Q: What does v2-sregTM give for Ti2InGa (P4/mmm)?
A: The density of states within about 0.4 eV of the Fermi level is 0.735 states/eV per atom.

Q: What does DFT (PBEsol) give for CaCu11Si (No. 2)?
A: The density of states within about 0.4 eV of the Fermi level is 0.325 states/eV per atom.

Task: estimate the r²SCAN+D3(BJ) result for a Sr atom occupying an Y lattice site (Sr_Y) in Al6Y (No. 125) (on 1 of 4 sublattice sites).
Answer: density of states within about 0.4 eV of the Fermi level 0.275 states/eV per atom

Task: estimate the DFT (PBEsol) result for a Co atom occupying a Cu lattice site (Co_Cu) (next to 8 Al and 2 Ru) in Al8Cu2IrRu (No. 89) (on 1 of 8 sublattice sites).
Answer: density of states within about 0.4 eV of the Fermi level 0.456 states/eV per atom

Q: What does DFT (r2SCAN) give for TiV3C2P2 (P3m1)?
A: The density of states within about 0.4 eV of the Fermi level is 0.378 states/eV per atom.

Q: What does GAM give for CoSiV (No. 186)?
A: The density of states within about 0.4 eV of the Fermi level is 0.624 states/eV per atom.

Task: estimate the DFT (r2SCAN) result for Co2Fe12NiPt (No. 47).
Answer: density of states within about 0.4 eV of the Fermi level 0.519 states/eV per atom, spin polarisation near the Fermi level -49.62 % and largest spin moment on one atom 3.013 μB

Task: estimate the r²SCAN-L result for a neutral Cu vacancy (V_Cu) in AgCu2Mg3 (No. 123) (24-atom supercell).
Answer: density of states within about 0.4 eV of the Fermi level 0.326 states/eV per atom

Task: estimate the r²SCAN+rVV10 result for F6GaTi (No. 148) (remark: doubtful: the run may have ended in a false, metastable or unconverged electronic or spin state).
Answer: density of states within about 0.4 eV of the Fermi level 0.353 states/eV per atom

Q: What does DFT (r2SCAN) give for a neutral Pd-on-Cu antisite defect (Pd_Cu) (site 3 of 3) in Cu6Pd (No. 166) (28-atom supercell)?
A: The density of states within about 0.4 eV of the Fermi level is 0.298 states/eV per atom.

Q: What does optPBE-vdW give for IrRu5Ti6 (No. 71)?
A: The density of states within about 0.4 eV of the Fermi level is 0.562 states/eV per atom.

Q: What does DFT (r2SCAN) give for a neutral Mg-on-Ir antisite in Mg2IrCu3 (R-3m) (24-atom cell)?
A: The density of states within about 0.4 eV of the Fermi level is 0.356 states/eV per atom.

Q: What does DFT (r2SCAN) give for N7PTi5Zr3 (No. 21) (intermediate defect pair)?
A: The density of states within about 0.4 eV of the Fermi level is 0.461 states/eV per atom.

Q: What does WC give for AsBi2Ti6 (No. 157)?
A: The density of states within about 0.4 eV of the Fermi level is 0.986 states/eV per atom.

Task: estimate the BLYP result for a Ta atom occupying a Mo lattice site (Ta_Mo) in A15 GeMo3 (No. 223) (on 1 of 24 sublattice sites).
Answer: density of states within about 0.4 eV of the Fermi level 0.512 states/eV per atom

Q: What does TM give for Cu substituting for Fe (next to 4 Fe and 4 Ge) in Fe2CoGe (F-43m) (25% Cu) (remark: doubtful: the cell isn't fully relaxed)?
A: The density of states within about 0.4 eV of the Fermi level is 0.543 states/eV per atom, the spin polarisation near the Fermi level is -22.65 %, the net spin moment of the cell is 9.497 μB and the largest spin moment on one atom is 2.697 μB.